Simulation summary

Crystal & Symmetry & Case & Method & Remark & Formation energy E_f [eV] & experiment \\
\hline
sudovikovite (PtSe₂) & - & neutral selenium interstitial, +2.4% biaxial (0001) strain, 27-atom supercell, Se-rich conditions & rev-vdW-DF2 & - & 2.48 & - \\
In₃Al₂AsSb₄ & Cm & neutral antisite indium on the aluminum sublattice (next to 4 Sb), 30-atom supercell, referenced to the pure elements & PET-OMAD-S (machine-learned potential) & - & 0.14 & - \\
Sc₂GaAlN₄ & P3m1 & neutral nitrogen interstitial, 32-atom supercell, referenced to the pure elements & PET-OMat-S (machine-learned potential) & - & 2.54 & - \\
Ga4Te2SeS & P3m1 & neutral H interstitial, 32-atom cell, from the pure elements & BLYP+D3 & doubtful: it includes the strain energy of another functional's geometry & 1.30 & - \\
HgAlInS₂Se₂ & C2 & neutral mercury vacancy, 35-atom supercell, referenced to the pure elements & PET-OMat-S (machine-learned potential) & - & 2.38 & - \\
NiSe₂ & Pa-3 & neutral nickel vacancy, 24-atom supercell, Ni-rich conditions & PET-OMat-S (machine-learned potential) & - & 0.81 & - \\
ZrSSe & Imma & neutral selenium vacancy, 24-atom supercell, referenced to the pure elements & MACE-MPA-0+D3(BJ) (machine-learned potential) & - & 2.25 & - \\
Mo3ReS8 & Imm2 & neutral Re-on-Mo antisite (site 1 of 2), 24-atom cell, from the pure elements & PBE+D3(BJ) & - & 1.71 & - \\
Pt₅InPb & P4/mmm & neutral antisite indium on the platinum sublattice (12-fold site), 28-atom supercell, referenced to the pure elements & DFT (r2SCAN) & doubtful: it includes the strain energy of another functional's geometry & -0.48 & - \\
In₃P₂As & P-3m1 & neutral phosphorus interstitial, 24-atom supercell, referenced to the pure elements & DFT (PBEsol) & doubtful & 1.08 & - \\
NaCrSSe & R3m & neutral S vacancy, 28-atom cell, from the pure elements & SevenNet-0 (machine-learned potential) & - & 2.30 & - \\
rock-salt PbSe & Fm-3m & neutral F interstitial, 32-atom cell, Pb-rich & DFT (PBEsol) & doubtful: it includes the strain energy of another functional's geometry & -1.99 & - \\
ordered Sc₀.₇₅In₀.₂₅N & Pmmm & neutral nitrogen vacancy (site 3 of 3), 32-atom supercell, referenced to the pure elements & SCAN & doubtful: it includes the strain energy of another functional's geometry & 2.96 & - \\
ordered Zr₀.₄Ti₀.₆N & R-3m & neutral zirconium vacancy, 40-atom supercell, referenced to the pure elements & PET-OMat-S (machine-learned potential) & - & 2.75 & - \\
fluorite-type Al2Cu & Fm-3m & neutral Cu vacancy, 24-atom cell, Al-rich & SCAN & doubtful: it includes the strain energy of another functional's geometry & 1.17 & - \\
ε-Ag3Sn & Pmmn & neutral Ag-on-Sn antisite, 32-atom cell, Ag-rich & DFT (PBE) & doubtful & -0.01 & - \\
LaYHf₂O₇ & Imma & neutral oxygen vacancy (site 3 of 4), 44-atom supercell, referenced to the pure elements & DFT (PBE) & doubtful: it includes the strain energy of another functional's geometry & 5.85 & - \\
GaAlO3 & R3c & neutral Ga vacancy, 40-atom cell, from the pure elements & MACE-MPA-0 (machine-learned potential) & - & 8.95 & - \\
PI₃ & R-3 & neutral fluorine interstitial, 32-atom supercell, I-rich conditions & PBEsol+D3(BJ) & doubtful: it includes the strain energy of another functional's geometry & -1.97 & - \\
Si & - & neutral vacancy, 32-atom supercell, referenced to the pure elements & PW91 & doubtful: it includes the strain energy of another functional's geometry & 3.46 & Si (Fd-3m): vacancy formation energy = 3.6 eV (error 0.2 eV) \\
Ti₂CuAl & P4/mmm & neutral copper vacancy, 32-atom supercell, referenced to the pure elements & MACE-MPA-0 (machine-learned potential) & - & 1.96 & - \\
Ti₂Ru₃RhAl₂ & I-4m2 & neutral antisite ruthenium on the rhodium sublattice, 32-atom supercell, referenced to the pure elements & PET-OMat-S (machine-learned potential) & - & 0.78 & - \\
KPb2 & Fd-3m & neutral Pb interstitial, 24-atom cell, K-rich & PBEsol+D3(BJ) & doubtful & 1.95 & - \\
Sc₆InN₇ & Immm & neutral antisite indium on the scandium sublattice (site 3 of 3), 28-atom supercell, referenced to the pure elements & DFT (PBE) & - & 4.60 & - \\